DFT results

clean W(110), reaction Hf(NMe2)4 → C8H23HfN4* + H* (by C-H scission; Hf(NMe2)4 = tetrakis(dimethylamido)hafnium) at a full inhibitor layer of 1,2,4-triazole (bound by triazole → C2H3N3*; 2.7 per nm²), less one molecule per cell,, simulation cell cross-section 1.48 nm²; r²SCAN+rVV10; reacting C-H distance at the transition state: 1.55 Å; reacting H-W distance at the transition state: 1.78 Å; reacting C-W distance at the transition state: 2.42 Å
clean Ru(0001), reaction Hf(NMe2)4 → C8H23HfN4* + H* (by C-H scission; Hf(NMe2)4 = tetrakis(dimethylamido)hafnium) at a full inhibitor layer of 1,2,4-triazole (bound by triazole → C2H3N3*; 3.8 per nm²), less one molecule per cell,, simulation cell cross-section 1.57 nm²; r²SCAN+rVV10 (remark: an unconfirmed saddle); reacting C-H distance at the transition state: 1.58 Å; reacting H-Ru distance at the transition state: 1.72 Å; reacting C-Ru distance at the transition state: 2.37 Å